{"formula": "zinc-blende AlAs", "sg": "F-43m", "case": "Co on Al's site, charge -1, 3 unpaired electrons", "xc": "DFT-PBEsol", "nearest-neighbor Co–As distance (4 As atoms) [angstrom]": 2.35, "force constant k of the Co–As stretch (4 nearest As atoms) [eV/Å²]": 5.7}